## rock salt AlN with Ca on 16.7% of the cation sites and Hf on 16.7% of the cation sites, stress-free, one quasi-random Al32Ca8Hf8N48 cell
r2SCAN+rVV10 results
crystal volume per cation-sublattice site: 20.24 Å³

## Sn-doped polar orthorhombic (Pca2_1) ZrO<sub>2</sub> with Sn on 3.12% of the cation sites and uncompensated vacancies on 1.56% of the O sites, no applied stress, Zr<sub>31</sub>SnO<sub>63</sub> quasirandom supercell (one configuration), homogeneous reversal via polar-spacer layer interchange
r2SCAN+rVV10 results
transition-state volume per cation: 34.14 Å³
calculated band gap E<sub>g</sub> (at the transition state): 3.0 eV

## wurtzite-structure AlN with an overall cation-site Sc fraction of 25% and the dopants placed only in every other basal plane, mechanically free, Al<sub>36</sub>Sc<sub>12</sub>N<sub>48</sub> cell, lowest of the unconstrained pathways found for reversing the polarization of 48 formula units
r2SCAN+rVV10 results
transition-state volume per cation: 22.82 Å³
c/a (TS): 1.557
calculated band gap E<sub>g</sub> (at the transition state): 3.4 eV

## HfO<sub>2</sub>:Ti (Pca2₁, Ti on 6.25% of cation sites), film orientation (001), biaxial strain -1%, one Hf<sub>30</sub>Ti<sub>2</sub>O<sub>64</sub> SQS, switching path: uniform, via tetragonal
r2SCAN+rVV10 results
transition-state volume per cation: 32.42 Å³
calculated band gap E<sub>g</sub> (at the transition state): 3.5 eV

## wurtzite ZnO doped with 50% Cd on the cation sites, zero stress, single Zn<sub>24</sub>Cd<sub>24</sub>O<sub>48</sub> SQS, lowest-energy unconstrained switching path found, 48 f.u. reversed
r2SCAN+rVV10 results
transition-state volume per cation: 27.66 Å³
c/a (TS): 1.528
calculated band gap E<sub>g</sub> (at the transition state): 0.5 eV

## polar orthorhombic (Pca21) ZrO2, (111) film at 0% biaxial strain, uniform polarization reversal with the polar and spacer layers swapping roles
r2SCAN+rVV10 results
transition-state volume per cation: 33.95 Å³
calculated band gap E<sub>g</sub> (at the transition state): 4.7 eV

## zinc- and titanium-codoped wurtzite GaN, with 8.33% and 8.33% of cation sites occupied, respectively, unstressed, one Ga<sub>40</sub>Zn<sub>4</sub>Ti<sub>4</sub>N<sub>48</sub> SQS, uniform polarity inversion across the flat-layer hexagonal state
r2SCAN+rVV10 results
transition-state volume per cation: 22.29 Å³
c/a (TS): 1.407
calculated band gap E<sub>g</sub> (at the transition state): 1.9 eV

## Gd:ZrO<sub>2</sub> in the antipolar Pbca phase, 6.25 cation% Gd, with compensating V_O on 1.56% of O sites, in-plane cell vectors of the polar phase's (111) plane scaled by -2% biaxial strain, own orientation of lowest energy, one special quasi-random Zr<sub>30</sub>Gd<sub>2</sub>O<sub>63</sub> cell
r2SCAN+rVV10 results
crystal volume per cation-sublattice site: 33.38 Å³
σ<sub>∥</sub> (mean in-plane stress, tensile positive): -7.4 GPa

## polar orthorhombic (Pca21) HfO2, clamped to the polar phase's (011) plane at -3% biaxial strain, in its own lowest orientation
r2SCAN+rVV10 results
crystal volume per cation-sublattice site: 32.04 Å³
σ<sub>∥</sub> (mean in-plane stress, tensile positive): -12.9 GPa

## antipolar orthorhombic (Pbca) HfO2 with B on 12.5% of the cation sites and compensating vacancies on 3.12% of the O sites, stress-free, one quasi-random Hf28B4O62 cell
r2SCAN+rVV10 results
crystal volume per cation-sublattice site: 32.84 Å³

## magnesium- and zirconium-codoped wurtzite GaN, with 12.5% and 12.5% of cation sites occupied, respectively, no applied stress, one SQS realization with cell contents Ga<sub>36</sub>Mg<sub>6</sub>Zr<sub>6</sub>N<sub>48</sub>
r2SCAN+rVV10 results
crystal volume per cation-sublattice site: 23.94 Å³
c/a ratio: 1.592
mean u parameter: 0.3832

## polar orthorhombic (Pca21) Hf0.5Zr0.5O2 with Y on 6.25% of the cation sites and Ta on 6.25% of the cation sites, stress-free, one quasi-random Hf14Zr14Y2Ta2O64 cell, uniform polarization reversal with the polar and spacer layers swapping roles
r2SCAN+rVV10 results
remark: another path to the same state is lower
transition-state volume per cation: 35.96 Å³
calculated band gap E<sub>g</sub> (at the transition state): 4.7 eV

## Pca2₁ Hf<sub>0.5</sub>Zr<sub>0.5</sub>O<sub>2</sub> with Ca on 6.25% and W on 6.25% of the cation sites, no applied stress, one quasirandom Hf<sub>14</sub>Zr<sub>14</sub>Ca<sub>2</sub>W<sub>2</sub>O<sub>64</sub> supercell, single-domain homogeneous reversal by way of the T phase (P4_2/nmc)
r2SCAN+rVV10 results
transition-state volume per cation: 33.90 Å³
calculated band gap E<sub>g</sub> (at the transition state): 3.1 eV

## wurtzite GaN with 4.17% Mg on the cation sublattice and 4.17% O on the anion sublattice, zero stress, single Ga<sub>46</sub>Mg<sub>2</sub>N<sub>46</sub>O<sub>2</sub> SQS, lowest-energy unconstrained switching path found, 48 f.u. reversed
r2SCAN+rVV10 results
transition-state volume per cation: 23.27 Å³
c/a (TS): 1.645
calculated band gap E<sub>g</sub> (at the transition state): 2.1 eV

## wurtzite Al<sub>0.75</sub>Sc<sub>0.25</sub>N doped with 8.33% B on the cation sites, (0001) thin film under +1% biaxial strain, one quasirandom Al<sub>32</sub>Sc<sub>12</sub>B<sub>4</sub>N<sub>48</sub> supercell
r2SCAN+rVV10 results
crystal volume per cation-sublattice site: 22.27 Å³
c/a ratio: 1.515
mean u parameter: 0.3899
σ<sub>∥</sub> (mean in-plane stress, tensile positive): 3.1 GPa

## Sc-doped layered hexagonal ZnO with charge-compensating cation vacancies (Sc on 4.17%, vacancies on 2.08% of cation sites), layers held flat, no applied stress, one SQS realization with cell contents Zn<sub>45</sub>Sc<sub>2</sub>O<sub>48</sub>
r2SCAN+rVV10 results
crystal volume per cation-sublattice site: 22.53 Å³
c/a ratio: 1.298

## ZnO, layered hexagonal, buckling suppressed by constraint, Mg dopant on 4.17% of cation sites, no applied stress, one SQS realization with cell contents Zn<sub>46</sub>Mg<sub>2</sub>O<sub>48</sub>
r2SCAN+rVV10 results
crystal volume per cation-sublattice site: 22.39 Å³
c/a ratio: 1.297

## Sc:ZrO<sub>2</sub> in the antipolar Pbca phase, 6.25 cation% Sc, with compensating V_O on 1.56% of O sites, in-plane cell vectors of the polar phase's (001) plane scaled by -3% biaxial strain, own orientation of lowest energy, one special quasi-random Zr<sub>30</sub>Sc<sub>2</sub>O<sub>63</sub> cell
r2SCAN+rVV10 results
crystal volume per cation-sublattice site: 33.20 Å³
σ<sub>∥</sub> (mean in-plane stress, tensile positive): -4.0 GPa

## Pca2₁ Hf<sub>0.5</sub>Zr<sub>0.5</sub>O<sub>2</sub> with Gd on 3.12% and Ta on 3.12% of the cation sites, zero stress, single Hf<sub>15</sub>Zr<sub>15</sub>GdTaO<sub>64</sub> SQS, lowest-energy unconstrained switching path found, 32 f.u. reversed
r2SCAN+rVV10 results
remark: 4f levels left out
transition-state volume per cation: 33.61 Å³
calculated band gap E<sub>g</sub> (at the transition state): 4.4 eV

## wurtzite Al<sub>0.75</sub>Sc<sub>0.25</sub>N doped with 8.33% In on the cation sites, zero stress, single Al<sub>32</sub>Sc<sub>12</sub>In<sub>4</sub>N<sub>48</sub> SQS, lowest-energy unconstrained switching path found, 48 f.u. reversed
r2SCAN+rVV10 results
transition-state volume per cation: 23.52 Å³
c/a (TS): 1.556
calculated band gap E<sub>g</sub> (at the transition state): 3.2 eV

## polar orthorhombic HfO<sub>2</sub> (space group 29) with cation-site Mg at 3.12% and compensating O vacancies on 1.56% of the O sublattice, (111) thin film under +1% biaxial strain, one quasirandom Hf<sub>31</sub>MgO<sub>63</sub> supercell
r2SCAN+rVV10 results
crystal volume per cation-sublattice site: 33.51 Å³
average polar anion displacement relative to the fluorite structure: 0.265 Å
σ<sub>∥</sub> (mean in-plane stress, tensile positive): 4.0 GPa

## wurtzite AlN doped with 16.7% Gd on the cation sites, (0001) thin film under -2% biaxial strain, one quasirandom Al<sub>40</sub>Gd<sub>8</sub>N<sub>48</sub> supercell
r2SCAN+rVV10 results
crystal volume per cation-sublattice site: 22.45 Å³
c/a ratio: 1.639
mean u parameter: 0.3784
σ<sub>∥</sub> (mean in-plane stress, tensile positive): -7.7 GPa

## Y:Hf<sub>0.5</sub>Zr<sub>0.5</sub>O<sub>2</sub> in the antipolar Pbca phase, 12.5 cation% Y, with compensating V_O on 3.12% of O sites, no applied stress, one SQS realization with cell contents Hf<sub>14</sub>Zr<sub>14</sub>Y<sub>4</sub>O<sub>62</sub>
r2SCAN+rVV10 results
crystal volume per cation-sublattice site: 34.10 Å³

## GaN, layered hexagonal, buckling suppressed by constraint, In dopant on 16.7% of cation sites, no applied stress, one SQS realization with cell contents Ga<sub>40</sub>In<sub>8</sub>N<sub>48</sub>
r2SCAN+rVV10 results
crystal volume per cation-sublattice site: 23.46 Å³
c/a ratio: 1.418